{"compound": "Fe2Ni12InGa", "space_group": "I4/mmm", "method": "PET-OMat-S (machine-learned potential)", "bulk modulus B [GPa]": 176}
{"compound": "Mn2Rh5Cu", "space_group": "I4/mmm", "method": "PET-OMat-S (machine-learned potential)", "remark": "not the ground state", "bulk modulus B [GPa]": 167}
{"compound": "LaAsO4", "space_group": "I41/amd", "system": "on the lattice of LaVO4", "method": "DFT-PBEsol", "bulk modulus B [GPa]": 112}
{"compound": "trigonal NaLi2YP2", "space_group": "P-3m1", "system": "on the lattice of NaLi2AcP2", "method": "DFT-PBEsol", "bulk modulus B [GPa]": 13}